Computed values

Within r2SCAN, HfNb2Ge2 in P4/mbm is found to have an imaginary dielectric function ε2 (interband only) at 3 eV of 16 and an imaginary dielectric function ε2 (interband only) at 5 eV of 12.
Within r2SCAN+rVV10, orthorhombic KCuZrTe2Se in #63 is found to have a Vzz at the Te nucleus of 7.69 ×10²¹ V/m², a Te-site field-gradient asymmetry parameter of 0.76, a Vzz at the Se nucleus of 5.21 ×10²¹ V/m² and a Se-site field-gradient asymmetry parameter of 0.80.